First-principles data

Within r²SCAN, BiGa2AlS6 in C2/c, monoclinic is found to have an average Bader volume of Bi of 22.4 Å^3, an average Bader volume of Ga of 12.8 Å^3, an average Bader volume of Al of 5.8 Å^3 and an average Bader volume of S of 30.0 Å^3.
Within r²SCAN, MgMnRh2C in P4/mmm, tetragonal is found to have an average Bader volume of Mg of 5.6 Å^3, an average Bader volume of Mn of 12.4 Å^3, an average Bader volume of Rh of 19.6 Å^3 and an average Bader volume of C of 8.1 Å^3.
Within r²SCAN, TiPdPtCu in I-4m2 is found to have an average Bader volume of Ti of 9.2 Å^3, an average Bader volume of Pd of 16.3 Å^3, an average Bader volume of Pt of 19.5 Å^3 and an average Bader volume of Cu of 11.7 Å^3.
Within r2SCAN+rVV10, Sr14Sn3P12 in R3, rhombohedral is found to have an average Bader volume of Sr of 19.9 Å^3, an average Bader volume of Sn of 24.9 Å^3 and an average Bader volume of P of 36.9 Å^3.
Within r²SCAN, Ti5Rh6Zn in Immm, orthorhombic is found to have an average Bader volume of Ti of 9.4 Å^3, an average Bader volume of Rh of 19.2 Å^3 and an average Bader volume of Zn of 11.8 Å^3.
Within r2SCAN+U, Li2CoBr4 in P2/m, monoclinic is found to have an average Bader volume of Li of 3.9 Å^3, an average Bader volume of Co of 11.7 Å^3 and an average Bader volume of Br of 35.3 Å^3.
Within r²SCAN, LaRh6SiAs3 in P-6m2 is found to have an average Bader volume of La of 19.2 Å^3, an average Bader volume of Rh of 16.0 Å^3, an average Bader volume of Si of 9.9 Å^3 and an average Bader volume of As of 15.5 Å^3.
Within r2SCAN+rVV10, Fr2CuAsCl6 in Fm-3m is found to have an average Bader volume of Fr of 36.6 Å^3, an average Bader volume of Cu of 12.2 Å^3, an average Bader volume of As of 15.0 Å^3 and an average Bader volume of Cl of 26.8 Å^3.
BaCr2Nb2O11 in C2 was studied in r2SCAN+U, where its average Bader volume of Ba equals 24.4 Å^3, its average Bader volume of Cr equals 7.8 Å^3, its average Bader volume of Nb equals 9.2 Å^3 and its average Bader volume of O equals 16.5 Å^3.
Y2NiAuAl6 in P4mm, tetragonal was studied in r²SCAN, where its average Bader volume of Y equals 16.5 Å^3, its average Bader volume of Ni equals 28.1 Å^3, its average Bader volume of Au equals 35.9 Å^3 and its average Bader volume of Al equals 14.8 Å^3.
Within r²SCAN, Ti2FeP in P21/m, monoclinic is found to have an average Bader volume of Ti of 10.4 Å^3, an average Bader volume of Fe of 16.5 Å^3 and an average Bader volume of P of 19.3 Å^3.
Within r²SCAN, Ti2V4Al3 in C2/m, monoclinic is found to have an average Bader volume of Ti of 12.4 Å^3, an average Bader volume of V of 15.0 Å^3 and an average Bader volume of Al of 17.3 Å^3.
Within r²SCAN, Ba2Pt4InGe3 in P-4m2, tetragonal is found to have an average Bader volume of Ba of 23.8 Å^3, an average Bader volume of Pt of 24.6 Å^3, an average Bader volume of In of 18.4 Å^3 and an average Bader volume of Ge of 17.2 Å^3.
Within r²SCAN, CaMg2(SO4)3 in P63/m, hexagonal is found to have an average Bader volume of Ca of 12.9 Å^3, an average Bader volume of Mg of 4.7 Å^3, an average Bader volume of S of 3.4 Å^3 and an average Bader volume of O of 15.7 Å^3.
Within r2SCAN+rVV10, C6H6CdCl2N4 in P21/c, monoclinic is found to have an average Bader volume of Cd of 15.9 Å^3, an average Bader volume of C of 9.2 Å^3, an average Bader volume of N of 13.8 Å^3, an average Bader volume of H of 5.4 Å^3 and an average Bader volume of Cl of 32.3 Å^3.
Cd(NO3)2·4H2O in Fdd2 was studied in r2SCAN+rVV10, where its average Bader volume of N equals 5.5 Å^3, its average Bader volume of H equals 1.7 Å^3, its average Bader volume of Cd equals 13.8 Å^3 and its average Bader volume of O equals 15.2 Å^3.
Within r²SCAN, La2EuS4 in I-42d is found to have an average Bader volume of La of 20.5 Å^3, an average Bader volume of Eu of 19.0 Å^3 and an average Bader volume of S of 26.9 Å^3.
Sr4CaMg5 in P4/mmm was studied in r²SCAN, where its average Bader volume of Sr equals 25.6 Å^3, its average Bader volume of Ca equals 18.9 Å^3 and its average Bader volume of Mg equals 47.4 Å^3.
Within r2SCAN+rVV10, C14H13BrCl2N2O2PtS in P-1 is found to have an average Bader volume of Br of 38.9 Å^3 and an average Bader volume of Cl of 32.2 Å^3.
Within r²SCAN, LaNi5Ge3 in Cmcm is found to have an average Bader volume of La of 21.5 Å^3, an average Bader volume of Ni of 12.9 Å^3 and an average Bader volume of Ge of 15.9 Å^3.
Sr2Pt3AuSb4 in P-4m2, tetragonal was studied in r²SCAN, where its average Bader volume of Sr equals 19.4 Å^3, its average Bader volume of Pt equals 26.4 Å^3, its average Bader volume of Au equals 24.7 Å^3 and its average Bader volume of Sb equals 24.0 Å^3.
PdCu2Ga8 in C2/m was studied in r²SCAN, where its average Bader volume of Pd equals 19.6 Å^3, its average Bader volume of Cu equals 14.4 Å^3 and its average Bader volume of Ga equals 16.2 Å^3.
BaEuMgAs2 in Cmc21, orthorhombic was studied in r2SCAN+rVV10, where its average Bader volume of Ba equals 30.2 Å^3, its average Bader volume of Eu equals 21.3 Å^3, its average Bader volume of Mg equals 7.3 Å^3 and its average Bader volume of As equals 43.1 Å^3.
CuTaS2 in P63/mmc, hexagonal was studied in r²SCAN, where its average Bader volume of Cu equals 17.8 Å^3, its average Bader volume of Ta equals 13.2 Å^3 and its average Bader volume of S equals 19.9 Å^3.
YPt2Zn2 in P21/m, monoclinic was studied in r²SCAN, where its average Bader volume of Y equals 14.7 Å^3, its average Bader volume of Pt equals 24.4 Å^3 and its average Bader volume of Zn equals 14.3 Å^3.
Within r²SCAN, La3Ga in P21/m is found to have an average Bader volume of La of 29.9 Å^3 and an average Bader volume of Ga of 33.1 Å^3.
C16H13Br2NO in P21/m, monoclinic was studied in r2SCAN+rVV10, where its average Bader volume of C equals 9.7 Å^3, its average Bader volume of H equals 6.1 Å^3, its average Bader volume of O equals 16.7 Å^3, its average Bader volume of N equals 14.0 Å^3 and its average Bader volume of Br equals 36.5 Å^3.
CrAu8Zn2 in C2/m, monoclinic was studied in r²SCAN, where its average Bader volume of Cr equals 11.3 Å^3, its average Bader volume of Au equals 18.7 Å^3 and its average Bader volume of Zn equals 11.2 Å^3.
Ca2Ag2Al in C2/m, monoclinic was studied in r²SCAN, where its average Bader volume of Ca equals 16.0 Å^3, its average Bader volume of Ag equals 36.0 Å^3 and its average Bader volume of Al equals 18.8 Å^3.
YNiF6 in P-1, triclinic was studied in r2SCAN+U, where its average Bader volume of Y equals 12.6 Å^3, its average Bader volume of Ni equals 6.9 Å^3 and its average Bader volume of F equals 14.8 Å^3.
Mg2Ir3Zn3 in Amm2, orthorhombic was studied in r²SCAN, where its average Bader volume of Mg equals 5.6 Å^3, its average Bader volume of Ir equals 24.0 Å^3 and its average Bader volume of Zn equals 11.9 Å^3.
C17H14Cu2I2NP in P-1, triclinic was studied in r2SCAN+rVV10, where its average Bader volume of N equals 12.9 Å^3, its average Bader volume of H equals 6.7 Å^3, its average Bader volume of Cu equals 14.3 Å^3, its average Bader volume of C equals 11.5 Å^3, its average Bader volume of P equals 11.0 Å^3 and its average Bader volume of I equals 46.7 Å^3.